At the HSE06 (partly with r²SCAN force constants) + T-matrix and Boltzmann transport level, the $\mathrm{Ir_{In}}$ defect in bixbyite In$_{2}$O$_{3}$ [No. 206] (S$_{6}$-symmetric In site, q = +1, 1 unpaired electron(s), no free-carrier scattering) (remark: the same calculation in r2SCAN missed its lab check on dopants that give free carriers; the defect's scattering is probably a little low; leaves out scattering by the defect's spin or reorientation) shows a concentration of defects at which the phonon thermal conductivity at 300 K falls by 10% of 2.3e+20 cm⁻³.
At the HSE06 (partly with r²SCAN force constants) + T-matrix and Boltzmann transport level, the $\mathrm{Bi_{As}}$ defect in ZB InAs (neutral charge state) (remark: the same calculation in r2SCAN missed its lab check) shows a concentration of defects at which the phonon thermal conductivity at 300 K falls by 10% of 4.7e+18 cm⁻³ and a concentration of defects at which the phonon thermal conductivity at 300 K falls by 50% of 1.4e+20 cm⁻³.
According to r²SCAN + T-matrix and Boltzmann transport, the $\mathrm{Cr_{Hf}}$ defect in m-HfO$_{2}$ (q = -1, S = 3/2, without phonon–carrier scattering, orientational average) (remark: this method missed its lab check on dopants that give free carriers; the defect's scattering is probably a little low; leaves out scattering by the defect's spin or reorientation; the host's anharmonic force constants fit less well than usual) has a concentration of defects at which the phonon thermal conductivity at 300 K falls by 10% of 1.1e+20 cm⁻³.